Simulation summary

Compound & System & Functional & Remark & Base-10 logarithm of the uptake rate on W(110) relative to Si3N4 at 250 °C & Base-10 logarithm of the uptake rate on W(110) relative to Si3N4 at 400 °C & Base-10 logarithm of the uptake rate on W(110) relative to Si3N4 at 550 °C \\
\hline
bare W(110) versus amorphous Si3N4 with 4.3 NH2 and 4.3 NH per nm² & initial uptake of MoCl5 after the inhibitor (dimethylamino)trimethylsilane (100 Pa; a full layer wherever it stays), precursor at 10 Pa & transition-state theory on optB88-vdW//r²SCAN+rVV10 (no better than guessing on published processes) & r2SCAN+rVV10 missed its lab check on sticking probabilities; first steps on ideal surfaces, not a film's selectivity; one patch of a glass that a learned potential made; the slab has a lower form; this approach missed its lab check on selectivity; uptake on Si3N4 may be too high; uptake on W(110) may be too high & 0.0 & 0.0 & 0.4 \\